DFT results

Q: What does HSE06 hybrid DFT give for Rb2UO2I4 in No. 12?
A: The computed smallest direct band-gap energy Eg,dir is 2.47 eV, the computed band gap with SOC is 2.13 eV and the computed lowest direct energy gap with spin–orbit effects is 2.19 eV.

Task: estimate the r2SCAN meta-GGA result for Ni3Pt2Cu in No. 12.
Answer: Vzz at the Cu nucleus 1.08 ×10²¹ V/m², Cu quadrupolar asymmetry parameter ηQ 0.17, absolute value of the nuclear quadrupole coupling constant of copper 5.76 MHz and highest ν_NQR(Cu) 2.89 MHz

Task: estimate the r²SCAN+rVV10 result for NaLi2CeBi2 in No. 164.
Answer: average Bader volume of Na 9.8 Å³, average Bader volume of Li 4.1 Å³, average Bader volume of Ce 24.8 Å³ and average Bader volume of Bi 54.4 Å³

Task: estimate the r²SCAN+rVV10 result for Te3Se in No. 123.
Answer: imaginary part of the interband dielectric function at 3 eV 0.51 and imaginary part of the interband dielectric function at 5 eV 0.20